Simulation summary

## CGeSi₂ in P3m1, point defect B_C, on 1 of 9 sublattice sites
MACE-MPA-0 (machine-learned potential) results
remark: doubtful: it relaxed to a cell whose proportions differ from the given one's by over 8%
ΔE_sub: -0.4 eV

## GeSi₃ in Cm, point defect Sb_Si (site 6 of 9), on 1 of 18 sublattice sites
DFT-PBE results
remark: doubtful: it includes the strain energy of another functional's geometry
ΔE_sub: 1.0 eV

## BiNbO₈Si₂ in I4̄m2, point defect F_O (2-fold site), on 1 of 24 sublattice sites
DFT-PBEsol results
remark: doubtful
ΔE_sub: 0.4 eV

## Li2TaNbO6 in R3, W substituting for Nb, 1 in 4
DFT-PBEsol results
remark: doubtful
ΔE_sub: 2.8 eV

## Sb4S3Se3 in Pmc21, As substituting for Se (5-fold site), 1 in 12
PBE+D3(BJ) results
ΔE_sub: 1.5 eV

## HfNbC2 in P4/mmm, Ta substituting for Hf, 1 in 8
TPSS results
remark: doubtful: it includes the strain energy of another functional's geometry
ΔE_sub: 0.8 eV

## LAO in I4/mcm, point defect Sn_Al, on 1 of 8 sublattice sites
DFT-r2SCAN results
remark: doubtful: it includes the strain energy of another functional's geometry
ΔE_sub: 7.5 eV

## Al₆AsP₂Sb₃ in Pmm2, point defect Ru_Al (site 5 of 6), on 1 of 24 sublattice sites
MACE-MPA-0 (machine-learned potential) results
ΔE_sub: 1.4 eV

## MgO₄Zn₃ in I4̄2m, point defect Ga_Zn (site 2 of 2), on 1 of 12 sublattice sites
DFT-PBE results
ΔE_sub: -0.1 eV

## cuprous sulfide in Cmcm, point defect As_S, on 1 of 8 sublattice sites
r²SCAN+SOC results
ΔE_sub: 1.2 eV

## TiSi in Cmmm, As substituting for Si, under +0.8% of biaxial strain in the (010) plane, 1 in 16
MACE-MPA-0 (machine-learned potential) results
ΔE_sub: 0.4 eV

## W2S3Se in P-3m1, As substituting for Se, 1 in 6
r²SCAN+rVV10 results
ΔE_sub: 1.6 eV

## CdI2-type nickel ditelluride, point defect Pt_Ni, on 1 of 9 sublattice sites
DFT-PBEsol results
remark: doubtful
ΔE_sub: -0.3 eV

## Ge₃O₈Si in C2, point defect In_Si, on 1 of 4 sublattice sites
DFT-PBEsol results
ΔE_sub: 7.3 eV

## Al₃InO₆ in R3, point defect Ge_Al (site 1 of 3), on 1 of 12 sublattice sites
PBE+D3(BJ) results
ΔE_sub: 5.8 eV

## ScGaAl2S6 in R3, Pb substituting for Al (site 2 of 2), 1 in 6
DFT (LDA) results
remark: doubtful: it includes the strain energy of another functional's geometry
ΔE_sub: 3.1 eV